Calculated properties

Within PET-MAD-S 1.6 (machine-learned potential), tetragonal LaYPt4Sn4 (space group No. 99) is found to have a formation enthalpy of -0.90 eV atom⁻¹.
hexagonal Na6GeTe (space group No. 187) was studied in DFT-PBE, where its theoretical density equals 2.363 g/cc, its average distance from each atom to its closest neighbor equals 2.981 Å, its lattice parameter a equals 5.340 Å, its lattice parameter c equals 9.625 Å and its average nearest-neighbor distance at the 2-coordinate Ge site equals 2.915 Å.
Zr2PtNiSi4 (space group Pm) was studied in DFT-PBE, where its lowest ω_opt(Γ) (< 0 if imaginary) equals 79.30 cm⁻¹.
tetragonal Al3Sn (space group No. 139) was studied in DFT-PBEsol, where its lowest ω_opt(Γ) (< 0 if imaginary) equals 118.3 cm⁻¹.
Within DFT (r2SCAN), monoclinic ordered Mg0.5Zn0.5Al2O4 (space group No. 8) ((001)-plane biaxial strain: -0.75%) is found to have an effective mass of electrons of 0.38 m_e.
Within GFN1-xTB (tight binding), beta-Si3N4 (+3.6% uniaxial strain parallel to [11-20]) is found to have a calculated E_gap of 4.57 eV. Experiment gives unstrained Si3N4 (amorphous) a band gap of 5.0 eV (stoichiometric).
Within DFT (LDA), Fe2PtNi (space group Pmmm) is found to have a volume per atom of 11.8 Å3/atom.
rhombohedral Al4HfNbC5 (space group No. 160) was studied in revTPSS, where its electronic DOS in a window of about ±0.4 eV centered on the Fermi energy equals 0.199 states/eV per atom.
Within AM05, cubic NaIn3 (space group No. 221) is found to have a volume per atom of 25.1 Å3/atom.
hexagonal WSeTe (space group No. 186) ((0001)-plane biaxial strain: -2.25%) was studied in hybrid DFT (HSE06), where its calculated E_gap equals 1.17 eV.
Within DFT-PBEsol, rhombohedral Y2Al3N5 (space group No. 166) is found to have a calculated E_g (direct) of 1.492 eV.
rhombohedral TlVC2 (space group No. 160) was studied in PET-MAD-S 1.6 (machine-learned potential), where its bulk modulus B equals 122 GPa.
simple cubic Bi (space group Pm-3m) was studied in WC, where its electronic DOS in a window of about ±0.2 eV centered on the Fermi energy equals 0.567 states/eV per atom and its Fermi velocity averaged over the Fermi surface equals 16.52 10⁵ m/s.
Within DFT-PBEsol, tetragonal Fe7PtPd6 (space group No. 123) ((001)-plane biaxial strain: +1.5%) is found to have an electronic DOS in a window of about ±0.4 eV centered on the Fermi energy of 0.789 states/eV per atom, a spin polarisation of the electronic states near the Fermi level of -61.45 %, a largest local magnetic moment (spin contribution) of 2.933 μB, a strain-induced change in total energy of 5.018 meV per atom and a mean in-plane stress (negative in compression) of 3.895 GPa.
hexagonal W3NbS8 (space group No. 187) was studied in PBE+D3(BJ), where its electronic DOS in a window of about ±0.4 eV centered on the Fermi energy equals 0.187 states/eV per atom.
Within hybrid DFT (HSE06), monoclinic TiGeSiO6 (space group No. 3) is found to have a calculated E_gap of 6.00 eV.